Computed values

Crystal, Symmetry, Method, Remark, Mixing enthalpy with respect to Pm-3m PtAl and Pm-3m PtGa [meV/atom]
cubic ordered PtAl0.25Ga0.75, Im-3m, vdW-DF3-opt2, doubtful: the cell and its end members may not have kept one structure, 13.16